First-principles data

r2SCAN+U gives InV(PO$_{4}$)$_{2}$ (#12) a one-dimensional rms displacement of In atoms at 0 K of 0.035 Å, a one-dimensional rms displacement of V atoms at 0 K of 0.038 Å, a one-dimensional rms displacement of P atoms at 0 K of 0.038 Å and a one-dimensional rms displacement of O atoms at 0 K of 0.055 Å.
DFT (r2SCAN) predicts that LiCo$_{5}$S$_{8}$ (#216) has a one-dimensional rms displacement of Li atoms at 0 K of 0.082 Å, a one-dimensional rms displacement of Co atoms at 0 K of 0.040 Å and a one-dimensional rms displacement of S atoms at 0 K of 0.047 Å.
DFT (r2SCAN) gives BaFeN$_{2}$ (#15) a one-dimensional rms displacement of Ba atoms at 0 K of 0.042 Å, a one-dimensional rms displacement of Fe atoms at 0 K of 0.041 Å and a one-dimensional rms displacement of N atoms at 0 K of 0.063 Å.
DFT (r2SCAN) predicts that Zn$_{2}$SnSiN$_{4}$ (#82) has a one-dimensional rms displacement of Zn atoms at 0 K of 0.040 Å, a one-dimensional rms displacement of Sn atoms at 0 K of 0.031 Å, a one-dimensional rms displacement of Si atoms at 0 K of 0.039 Å and a one-dimensional rms displacement of N atoms at 0 K of 0.050 Å.
r2SCAN+U gives LTT Nd$_{2}$NiO$_{4}$ a one-dimensional rms displacement of Nd atoms at 0 K of 0.032 Å, a one-dimensional rms displacement of Ni atoms at 0 K of 0.038 Å and a one-dimensional rms displacement of O atoms at 0 K of 0.059 Å.
r2SCAN+U predicts that Ba$_{2}$Ce(CO$_{3}$)$_{3}$F (#11) has a one-dimensional rms displacement of Ba atoms at 0 K of 0.037 Å, a one-dimensional rms displacement of Ce atoms at 0 K of 0.034 Å, a one-dimensional rms displacement of C atoms at 0 K of 0.052 Å, a one-dimensional rms displacement of O atoms at 0 K of 0.064 Å and a one-dimensional rms displacement of F atoms at 0 K of 0.068 Å.
DFT (r2SCAN) gives Cs$_{2}$HPO$_{4}$·2H$_{2}$O (#14) a one-dimensional rms displacement of Cs atoms at 0 K of 0.050 Å, a one-dimensional rms displacement of H atoms at 0 K of 0.134 Å, a one-dimensional rms displacement of P atoms at 0 K of 0.050 Å and a one-dimensional rms displacement of O atoms at 0 K of 0.076 Å.
DFT (r2SCAN) predicts that zinc-blende boron nitride has a one-dimensional rms displacement of B atoms at 0 K of 0.044 Å and a one-dimensional rms displacement of N atoms at 0 K of 0.040 Å.
DFT (r2SCAN) gives MgTi$_{2}$O$_{2}$(PO$_{4}$)$_{2}$ (#14) a one-dimensional rms displacement of Mg atoms at 0 K of 0.051 Å, a one-dimensional rms displacement of Ti atoms at 0 K of 0.038 Å, a one-dimensional rms displacement of P atoms at 0 K of 0.038 Å and a one-dimensional rms displacement of O atoms at 0 K of 0.057 Å.
DFT (r2SCAN) gives KNd$_{2}$NbO$_{6}$ (#12) a one-dimensional rms displacement of K atoms at 0 K of 0.056 Å, a one-dimensional rms displacement of Nd atoms at 0 K of 0.032 Å, a one-dimensional rms displacement of Nb atoms at 0 K of 0.032 Å and a one-dimensional rms displacement of O atoms at 0 K of 0.057 Å.
r2SCAN+U gives Na$_{6}$MnCl$_{8}$ (#225) a one-dimensional rms displacement of Na atoms at 0 K of 0.073 Å, a one-dimensional rms displacement of Mn atoms at 0 K of 0.053 Å and a one-dimensional rms displacement of Cl atoms at 0 K of 0.061 Å.
DFT (r2SCAN) gives NdScO3 (Pnma) a one-dimensional rms displacement of Nd atoms at 0 K of 0.033 Å, a one-dimensional rms displacement of Sc atoms at 0 K of 0.039 Å and a one-dimensional rms displacement of O atoms at 0 K of 0.057 Å.
DFT (r2SCAN) gives BaCaAg$_{2}$P$_{2}$ (#164) a one-dimensional rms displacement of Ba atoms at 0 K of 0.039 Å, a one-dimensional rms displacement of Ca atoms at 0 K of 0.054 Å, a one-dimensional rms displacement of Ag atoms at 0 K of 0.044 Å and a one-dimensional rms displacement of P atoms at 0 K of 0.056 Å.
DFT (r2SCAN) predicts that Ag6RuF12 (R-3) has a one-dimensional rms displacement of Ag atoms at 0 K of 0.050 Å, a one-dimensional rms displacement of Ru atoms at 0 K of 0.041 Å and a one-dimensional rms displacement of F atoms at 0 K of 0.077 Å.
DFT (r2SCAN) predicts that spinel MgRh2O4 (Fd-3m) has a one-dimensional rms displacement of Mg atoms at 0 K of 0.049 Å, a one-dimensional rms displacement of Rh atoms at 0 K of 0.029 Å and a one-dimensional rms displacement of O atoms at 0 K of 0.050 Å.
DFT (r2SCAN) gives Ca$_{2}$Pt$_{3}$Al$_{9}$ (#63) a one-dimensional rms displacement of Ca atoms at 0 K of 0.047 Å, a one-dimensional rms displacement of Pt atoms at 0 K of 0.029 Å and a one-dimensional rms displacement of Al atoms at 0 K of 0.050 Å.
DFT (r2SCAN) predicts that PtRu$_{2}$O$_{6}$ (#164) has a one-dimensional rms displacement of Pt atoms at 0 K of 0.024 Å, a one-dimensional rms displacement of Ru atoms at 0 K of 0.029 Å and a one-dimensional rms displacement of O atoms at 0 K of 0.050 Å.
DFT (r2SCAN) predicts that Ba$_{3}$SrIrO$_{6}$ (#167) has a one-dimensional rms displacement of Ba atoms at 0 K of 0.036 Å, a one-dimensional rms displacement of Sr atoms at 0 K of 0.038 Å, a one-dimensional rms displacement of Ir atoms at 0 K of 0.027 Å and a one-dimensional rms displacement of O atoms at 0 K of 0.059 Å.
r2SCAN+rVV10 gives K$_{2}$NaInAs$_{2}$ (#72) a one-dimensional rms displacement of K atoms at 0 K of 0.068 Å, a one-dimensional rms displacement of Na atoms at 0 K of 0.069 Å, a one-dimensional rms displacement of In atoms at 0 K of 0.041 Å and a one-dimensional rms displacement of As atoms at 0 K of 0.047 Å.
r2SCAN+U+rVV10 gives nickel sulfate (NiSO$_{4}$) (#11) a one-dimensional rms displacement of Ni atoms at 0 K of 0.044 Å, a one-dimensional rms displacement of S atoms at 0 K of 0.041 Å and a one-dimensional rms displacement of O atoms at 0 K of 0.058 Å.
DFT (r2SCAN) gives KLuS2 (R-3m) a one-dimensional rms displacement of K atoms at 0 K of 0.060 Å, a one-dimensional rms displacement of Lu atoms at 0 K of 0.034 Å and a one-dimensional rms displacement of S atoms at 0 K of 0.051 Å.
DFT (r2SCAN) gives Ni2ZnGe (Fm-3m) a one-dimensional rms displacement of Ni atoms at 0 K of 0.051 Å, a one-dimensional rms displacement of Zn atoms at 0 K of 0.044 Å and a one-dimensional rms displacement of Ge atoms at 0 K of 0.041 Å.
r2SCAN+rVV10 predicts that Ca5GeBr12 (C2/m) has a one-dimensional rms displacement of Ca atoms at 0 K of 0.058 Å, a one-dimensional rms displacement of Ge atoms at 0 K of 0.053 Å and a one-dimensional rms displacement of Br atoms at 0 K of 0.053 Å.
DFT (r2SCAN) predicts that double perovskite LiBa$_{2}$ReO$_{6}$ has a one-dimensional rms displacement of Li atoms at 0 K of 0.099 Å, a one-dimensional rms displacement of Ba atoms at 0 K of 0.037 Å, a one-dimensional rms displacement of Re atoms at 0 K of 0.028 Å and a one-dimensional rms displacement of O atoms at 0 K of 0.060 Å.